Computed values

vdW-DF-cx gives Pb6Sn2Se6TeS (#44) (remark: doubtful: it includes the strain energy of another functional's geometry) a formation energy of -0.5 eV/atom.